Relaxed structures from a DFT study of N on As's site at the Ga core of the Lomer edge dislocation in GaAs (F-43m)

They can include metastable forms and reference structures, such as a clean host or a free molecule. Learned potentials proposed many of the starting structures, and made any amorphous part.

The defect in the dipole's cell (As279Ga280N, charge -2), relaxed in r2SCAN:
560
Lattice="19.9079 -20.1493 -2.0116 19.9108 20.1493 1.9971 0 0 16.0337" pbc="T T T"
As 10.615 -5.331 -0.119
Ga 9.405 -1.33 -0.059
Ga 11.826 -1.33 -0.059
Ga 19.945 -17.996 -0.01
As 22.046 -16.568 -0.011
As 18.083 -16.484 -0.008
Ga 24.435 -12.297 -0.009
Ga 20.444 -12.237 -0.008
Ga 16.519 -12.107 -0.022
Ga 12.629 -11.972 -0.009
As 26.51 -10.902 -0.011
As 22.46 -10.809 -0.008
As 10.615 -10.668 -0.005
As 18.527 -10.746 -0.01
As 14.608 -10.629 -0.037
Ga 8.655 -6.667 -0.008
Ga 12.575 -6.666 -0.01
Ga 16.496 -6.557 -0.005
Ga 20.375 -6.472 -0.008
Ga 24.393 -6.466 -0.009
Ga 28.487 -6.397 -0.011
Ga 32.564 -6.397 -0.012
As 6.733 -5.228 -0.01
As 14.498 -5.228 -0.013
As 18.358 -5.035 -0.006
As 22.326 -5.026 -0.009
As 26.371 -4.98 -0.008
As 34.679 -4.979 -0.015
As 30.525 -4.88 -0.011
Ga 5.555 -0.828 -0.002
Ga 15.677 -0.828 -0.005
Ga 1.537 -0.738 -0.001
Ga 19.695 -0.739 -0.009
Ga 23.737 -0.696 -0.007
Ga 37.315 -0.694 -0.017
Ga 27.794 -0.627 -0.011
Ga 33.255 -0.626 -0.012
Ga 10.615 -4.038 1.949
As 19.548 -19.394 1.996
Ga 18.295 -15.065 1.992
Ga 22.258 -15.144 1.993
As 24.356 -13.76 1.992
As 20.338 -13.657 1.996
As 16.465 -13.494 1.985
Ga 18.533 -9.355 1.996
Ga 22.466 -9.362 1.996
Ga 26.507 -9.41 1.992
Ga 10.615 -9.328 2
Ga 14.618 -9.319 1.993
As 8.614 -8.002 1.999
As 12.615 -8.002 1.997
As 16.579 -7.93 1.997
As 20.477 -7.898 1.996
As 24.475 -7.93 1.995
As 28.507 -7.896 1.993
Ga 6.837 -3.875 1.997
Ga 14.395 -3.875 1.995
Ga 18.17 -3.622 1.998
Ga 22.141 -3.592 1.995
Ga 26.237 -3.518 1.997
Ga 34.812 -3.517 1.99
Ga 30.525 -3.374 1.993
As 8.786 -2.529 1.99
As 12.445 -2.53 1.99
As 5.117 -2.22 2.001
As 16.113 -2.22 1.997
As 20.055 -2.142 1.997
As 24.067 -2.117 1.998
As 36.984 -2.115 1.988
As 28.222 -2.011 1.994
As 32.826 -2.011 1.993
Ga 8.197 1.866 1.986
Ga 13.036 1.866 1.984
Ga 4.056 2.093 2.002
Ga 17.177 2.093 1.996
Ga 21.196 2.152 1.998
Ga 25.107 2.219 1.994
Ga 35.944 2.219 1.991
Ga 28.789 2.673 1.997
Ga 32.26 2.673 1.99
As 10.617 3.08 1.995
As 6.255 3.438 1.992
As 14.977 3.438 1.99
As 19.095 3.581 1.999
As 23.057 3.665 1.995
As 26.767 3.934 1.995
As 34.283 3.933 1.99
As 30.525 4.272 1.994
Ga 8.602 7.704 2.001
Ga 12.632 7.704 2.001
Ga 16.707 7.852 2.002
Ga 20.697 7.913 1.995
Ga 24.621 8.043 1.981
Ga 28.512 8.177 1.99
As 10.617 9.227 2.001
As 14.632 9.247 2.001
As 18.68 9.34 1.997
As 22.614 9.404 1.994
As 26.532 9.52 1.963
Ga 24.645 13.592 1.996
Ga 16.749 13.684 1.999
Ga 20.767 13.678 1.997
As 18.816 15.124 1.998
As 22.783 15.114 1.996
Ga 19.941 -17.989 4
As 22.045 -16.566 3.998
As 18.079 -16.473 4.002
Ga 24.438 -12.298 3.994
Ga 20.449 -12.238 4
Ga 16.539 -12.13 4.001
Ga 12.63 -11.976 4.003
As 26.512 -10.902 3.995
As 22.465 -10.811 3.999
As 10.615 -10.67 4.004
As 14.631 -10.664 4.002
As 18.533 -10.749 4
Ga 8.64 -6.664 4.005
Ga 12.59 -6.664 4.003
Ga 16.504 -6.564 4.002
Ga 20.379 -6.473 4
Ga 24.395 -6.467 3.999
Ga 28.488 -6.397 3.997
Ga 32.563 -6.398 3.996
As 10.615 -5.342 4.004
As 6.722 -5.229 4.005
As 14.508 -5.229 4.003
As 18.362 -5.037 4.002
As 22.329 -5.026 3.999
As 26.372 -4.98 4.001
As 34.678 -4.98 3.993
As 30.525 -4.88 3.997
Ga 9.399 -1.264 4.004
Ga 11.832 -1.264 4.004
Ga 5.549 -0.832 4.006
Ga 15.682 -0.831 4.003
Ga 1.533 -0.735 4.009
Ga 19.699 -0.735 4.002
Ga 23.739 -0.694 4.003
Ga 37.313 -0.692 3.993
Ga 27.794 -0.625 3.998
Ga 33.254 -0.624 3.998
As 7.754 0.506 4.005
As 13.478 0.506 4.003
As 3.679 0.692 4.008
As 17.553 0.693 4.001
As 21.593 0.753 4.004
As 25.611 0.844 3.999
As 35.441 0.844 3.997
As 29.279 1.338 4.002
As 31.77 1.338 3.996
Ga 10.617 4.608 4.004
Ga 6.416 4.879 4.005
Ga 14.818 4.879 4.002
Ga 18.884 5.005 4.003
Ga 22.845 5.084 3.994
Ga 26.678 5.309 3.998
Ga 34.372 5.308 3.993
Ga 30.526 5.578 3.995
As 8.586 6.192 4.005
As 12.647 6.193 4.003
As 16.786 6.389 4.003
As 20.802 6.492 3.999
As 24.674 6.656 3.989
As 28.515 6.843 3.995
As 32.535 6.843 3.993
Ga 10.617 10.736 4.004
Ga 14.636 10.739 4.005
Ga 18.675 10.787 4.001
Ga 22.608 10.795 4
Ga 26.522 10.83 3.994
As 16.666 12.219 4.002
As 24.562 12.22 3.998
As 12.635 12.253 4.004
As 20.664 12.251 4.001
Ga 22.972 16.528 4.001
Ga 19.001 16.558 4.002
As 21.087 18.008 4.002
As 19.551 -19.396 6.002
Ga 18.294 -15.064 6.011
Ga 22.255 -15.141 6.002
As 20.336 -13.656 6.006
As 24.347 -13.747 6.001
As 16.464 -13.493 6.017
Ga 18.533 -9.356 6.005
Ga 22.467 -9.364 6.004
Ga 26.506 -9.41 6
Ga 10.615 -9.328 6.008
Ga 14.618 -9.319 6.012
As 8.614 -8.002 6.011
As 12.615 -8.002 6.01
As 16.579 -7.93 6.008
As 20.477 -7.899 6.004
As 24.475 -7.931 6.003
As 28.507 -7.896 6.001
Ga 6.837 -3.875 6.013
Ga 14.394 -3.875 6.011
Ga 18.17 -3.622 6.005
Ga 22.141 -3.592 6.004
Ga 26.237 -3.518 6.005
Ga 34.812 -3.517 5.998
Ga 30.525 -3.374 6.001
As 8.786 -2.529 6.019
As 12.445 -2.53 6.019
As 5.117 -2.221 6.011
As 16.114 -2.22 6.008
As 20.055 -2.143 6.005
As 24.067 -2.117 6.007
As 36.983 -2.115 5.996
As 28.222 -2.012 6.002
As 32.826 -2.011 6.001
Ga 8.196 1.867 6.025
Ga 13.037 1.867 6.023
Ga 4.054 2.094 6.013
Ga 17.179 2.095 6.006
Ga 21.201 2.159 6.007
Ga 25.108 2.223 6.003
Ga 35.944 2.223 6
Ga 28.79 2.679 6.005
Ga 32.259 2.678 5.998
As 10.617 3.081 6.014
As 6.254 3.439 6.019
As 14.978 3.438 6.016
As 19.097 3.583 6.008
As 23.061 3.676 6.004
As 26.767 3.938 6.004
As 34.283 3.938 5.999
As 30.525 4.28 6.001
Ga 8.603 7.703 6.008
Ga 12.631 7.704 6.007
Ga 16.704 7.851 6.005
Ga 20.692 7.912 6.004
Ga 24.601 8.019 6.004
Ga 28.51 8.174 6.002
As 10.617 9.227 6.007
As 14.63 9.246 6.008
As 18.676 9.338 6.003
As 22.608 9.401 6.004
As 26.509 9.485 6.003
Ga 24.637 13.585 6.003
Ga 16.747 13.683 6.007
Ga 20.762 13.676 6.005
As 18.813 15.124 6.006
As 22.779 15.112 6.004
Ga 10.615 -4.038 6.06
Ga 19.944 -17.995 8.007
As 22.043 -16.565 8.006
As 18.082 -16.483 8.011
Ga 24.433 -12.292 8.006
Ga 20.443 -12.236 8.011
Ga 16.519 -12.106 8.025
Ga 12.629 -11.972 8.016
As 26.509 -10.9 8.005
As 22.458 -10.807 8.01
As 10.615 -10.667 8.014
As 18.526 -10.746 8.012
As 14.607 -10.629 8.042
Ga 8.655 -6.667 8.018
Ga 12.575 -6.666 8.017
Ga 16.496 -6.557 8.01
Ga 20.375 -6.472 8.009
Ga 24.393 -6.467 8.007
Ga 28.487 -6.397 8.006
Ga 32.564 -6.398 8.004
As 6.733 -5.228 8.021
As 14.498 -5.228 8.019
As 18.358 -5.036 8.01
As 22.326 -5.026 8.008
As 26.37 -4.981 8.009
As 34.679 -4.98 8.002
As 30.525 -4.88 8.005
Ga 5.555 -0.828 8.014
Ga 15.677 -0.827 8.011
Ga 1.536 -0.737 8.016
Ga 19.696 -0.737 8.009
Ga 23.737 -0.695 8.011
Ga 37.315 -0.693 8.001
Ga 27.794 -0.625 8.005
Ga 33.255 -0.624 8.005
As 7.775 0.472 8.039
As 13.457 0.472 8.037
As 3.681 0.692 8.017
As 17.551 0.692 8.01
As 21.591 0.752 8.01
As 25.61 0.843 8.007
As 35.442 0.844 8.004
As 29.279 1.337 8.007
As 31.77 1.337 8.001
Ga 10.617 4.617 8.014
Ga 6.405 4.9 8.013
Ga 14.828 4.9 8.01
Ga 18.886 5.007 8.012
Ga 22.847 5.085 8.014
Ga 26.679 5.309 8.01
Ga 34.371 5.309 8.005
Ga 30.526 5.578 8.008
As 8.584 6.199 8.013
As 12.649 6.199 8.012
As 16.794 6.401 8.012
As 20.804 6.494 8.009
As 24.675 6.657 8.02
As 28.516 6.844 8.009
As 32.535 6.844 8.008
Ga 10.617 10.736 8.012
Ga 14.636 10.739 8.012
Ga 18.674 10.786 8.009
Ga 22.607 10.794 8.009
Ga 26.522 10.83 8.012
As 16.666 12.219 8.01
As 24.562 12.219 8.009
As 12.635 12.252 8.012
As 20.664 12.25 8.009
Ga 22.972 16.527 8.008
Ga 19.001 16.558 8.011
As 21.087 18.007 8.009
As 10.615 -5.331 8.127
Ga 9.405 -1.329 8.067
Ga 11.826 -1.329 8.067
As 19.549 -19.397 10.011
Ga 18.298 -15.072 10.014
Ga 22.256 -15.142 10.011
As 20.337 -13.658 10.014
As 24.347 -13.747 10.01
As 16.468 -13.505 10.015
Ga 18.522 -9.353 10.016
Ga 22.459 -9.359 10.015
Ga 26.503 -9.408 10.01
Ga 10.615 -9.322 10.011
As 16.566 -7.925 10.016
As 20.465 -7.895 10.015
As 24.469 -7.929 10.012
As 28.506 -7.896 10.01
Ga 6.829 -3.868 10.032
Ga 14.402 -3.868 10.03
Ga 18.16 -3.621 10.014
Ga 22.135 -3.592 10.012
Ga 26.234 -3.518 10.013
Ga 34.815 -3.517 10.006
Ga 30.525 -3.374 10.01
As 5.12 -2.212 10.018
As 16.111 -2.212 10.015
As 20.049 -2.144 10.014
As 24.063 -2.118 10.015
As 36.987 -2.117 10.005
As 28.22 -2.012 10.01
As 32.828 -2.012 10.009
Ga 8.185 1.898 10.017
Ga 13.048 1.898 10.015
Ga 4.053 2.098 10.019
Ga 17.18 2.098 10.013
Ga 21.198 2.153 10.015
Ga 25.108 2.219 10.011
Ga 35.943 2.219 10.008
Ga 28.789 2.673 10.013
Ga 32.26 2.673 10.006
As 10.617 3.092 10.019
As 6.244 3.457 10.017
As 14.989 3.457 10.014
As 19.099 3.584 10.016
As 23.058 3.666 10.013
As 26.768 3.934 10.012
As 34.282 3.934 10.007
As 30.525 4.273 10.009
Ga 8.601 7.707 10.017
Ga 12.633 7.708 10.017
Ga 16.709 7.856 10.017
Ga 20.698 7.913 10.014
Ga 24.621 8.043 10.028
Ga 28.512 8.177 10.015
As 10.617 9.229 10.017
As 14.633 9.249 10.018
As 18.682 9.342 10.015
As 22.614 9.404 10.016
As 26.533 9.52 10.043
Ga 24.645 13.592 10.011
Ga 16.749 13.683 10.015
Ga 20.766 13.677 10.013
As 18.816 15.124 10.015
As 22.783 15.114 10.012
Ga 14.575 -9.265 10.055
As 8.669 -7.926 10.075
As 12.561 -7.925 10.074
As 8.836 -2.622 10.09
As 12.395 -2.622 10.09
Ga 10.615 -4.22 10.342
Ga 19.944 -17.995 12.016
As 22.043 -16.565 12.015
As 18.082 -16.483 12.018
Ga 24.434 -12.293 12.015
Ga 20.446 -12.238 12.018
Ga 16.534 -12.125 12.018
Ga 12.622 -11.977 12.02
As 26.51 -10.9 12.014
As 22.46 -10.808 12.018
As 10.615 -10.664 12.021
As 14.62 -10.662 12.019
As 18.529 -10.749 12.018
Ga 16.426 -6.567 12.019
Ga 8.946 -6.453 12.022
Ga 12.284 -6.453 12.02
Ga 20.339 -6.467 12.018
Ga 24.379 -6.466 12.016
Ga 28.484 -6.398 12.015
Ga 32.567 -6.398 12.014
N 10.615 -5.373 12.021
As 6.829 -5.24 12.022
As 14.401 -5.24 12.02
As 18.301 -5.039 12.018
As 22.303 -5.028 12.016
As 26.362 -4.981 12.018
As 34.688 -4.981 12.01
As 30.525 -4.881 12.014
Ga 9.395 -1.228 12.021
Ga 11.837 -1.227 12.021
Ga 5.547 -0.823 12.023
Ga 15.684 -0.822 12.019
Ga 1.535 -0.735 12.025
Ga 19.698 -0.735 12.017
Ga 23.738 -0.695 12.019
Ga 37.314 -0.694 12.009
Ga 27.794 -0.626 12.014
Ga 33.255 -0.626 12.013
As 7.741 0.524 12.022
As 13.491 0.524 12.02
As 3.675 0.697 12.024
As 17.556 0.697 12.017
As 21.592 0.751 12.019
As 25.611 0.842 12.015
As 35.441 0.842 12.012
As 29.279 1.335 12.016
As 31.769 1.335 12.01
Ga 10.617 4.622 12.021
Ga 6.406 4.9 12.023
Ga 14.827 4.9 12.02
Ga 18.885 5.007 12.02
Ga 22.842 5.077 12.016
Ga 26.68 5.305 12.018
Ga 34.37 5.305 12.012
Ga 30.526 5.571 12.014
As 8.584 6.201 12.022
As 12.65 6.202 12.021
As 16.794 6.401 12.021
As 20.804 6.492 12.017
As 24.671 6.645 12.019
As 28.518 6.837 12.015
As 32.533 6.838 12.014
Ga 10.617 10.738 12.022
Ga 14.639 10.74 12.022
Ga 18.682 10.79 12.02
Ga 22.619 10.796 12.02
As 16.672 12.221 12.02
As 24.575 12.225 12.016
As 12.636 12.253 12.021
As 20.676 12.254 12.02
Ga 22.982 16.528 12.016
Ga 19.007 16.558 12.019
As 21.093 18.005 12.019
Ga 26.566 10.884 12.056
Ga 10.615 -4.22 13.7
As 19.552 -19.399 14.019
Ga 18.298 -15.072 14.023
Ga 22.256 -15.143 14.02
As 20.337 -13.658 14.022
As 24.347 -13.748 14.019
As 16.468 -13.505 14.021
Ga 18.523 -9.353 14.02
Ga 22.46 -9.361 14.021
Ga 26.503 -9.409 14.018
Ga 10.615 -9.322 14.031
Ga 14.575 -9.265 13.984
As 8.669 -7.926 13.968
As 12.561 -7.925 13.967
As 16.566 -7.924 14.023
As 20.466 -7.896 14.02
As 24.47 -7.93 14.02
As 28.506 -7.896 14.019
Ga 6.83 -3.869 14.012
Ga 14.402 -3.868 14.01
Ga 18.16 -3.622 14.022
Ga 22.135 -3.592 14.02
Ga 26.234 -3.519 14.021
Ga 34.815 -3.517 14.014
Ga 30.525 -3.375 14.018
As 8.836 -2.622 13.952
As 12.395 -2.622 13.952
As 5.121 -2.212 14.027
As 16.11 -2.211 14.024
As 20.049 -2.145 14.019
As 24.063 -2.119 14.022
As 36.987 -2.117 14.012
As 28.221 -2.013 14.018
As 32.828 -2.013 14.017
Ga 8.185 1.898 14.027
Ga 13.048 1.897 14.025
Ga 4.053 2.098 14.03
Ga 17.18 2.098 14.023
Ga 21.198 2.153 14.023
Ga 25.108 2.218 14.02
Ga 35.944 2.218 14.016
Ga 28.79 2.672 14.021
Ga 32.259 2.671 14.015
As 10.617 3.092 14.023
As 6.244 3.457 14.029
As 14.989 3.457 14.025
As 19.098 3.583 14.025
As 23.059 3.666 14.021
As 26.768 3.932 14.021
As 34.282 3.931 14.016
As 30.525 4.271 14.018
Ga 8.602 7.707 14.026
Ga 12.632 7.708 14.026
Ga 16.708 7.855 14.025
Ga 20.695 7.912 14.022
Ga 24.606 8.024 14.022
Ga 28.519 8.172 14.019
As 10.617 9.229 14.026
As 14.632 9.249 14.026
As 18.681 9.341 14.022
As 22.612 9.401 14.022
As 26.52 9.487 14.02
Ga 24.716 13.583 14.02
Ga 16.763 13.684 14.024
Ga 20.802 13.682 14.022
As 18.839 15.122 14.023
As 22.841 15.11 14.021
As 7.775 0.472 16.005
As 13.457 0.472 16.003
As 3.681 0.691 16.032
As 17.551 0.692 16.025
As 21.589 0.749 16.027
As 25.61 0.841 16.023
As 35.442 0.842 16.021
As 29.279 1.335 16.026
As 31.769 1.335 16.02
Ga 10.617 4.617 16.029
Ga 6.406 4.9 16.033
Ga 14.827 4.899 16.03
Ga 18.885 5.006 16.029
Ga 22.842 5.077 16.025
Ga 26.68 5.305 16.024
Ga 34.37 5.305 16.019
Ga 30.526 5.571 16.023
As 8.584 6.199 16.03
As 12.649 6.199 16.029
As 16.794 6.4 16.03
As 20.804 6.492 16.025
As 24.671 6.645 16.024
As 28.518 6.837 16.023
As 32.533 6.837 16.021
Ga 10.617 10.737 16.03
Ga 14.639 10.74 16.031
Ga 18.681 10.789 16.026
Ga 22.618 10.796 16.024
Ga 26.566 10.884 15.984
As 16.672 12.22 16.028
As 24.575 12.225 16.024
As 12.636 12.252 16.03
As 20.675 12.254 16.025
Ga 22.982 16.527 16.025
Ga 19.007 16.558 16.027
As 21.094 18.004 16.024
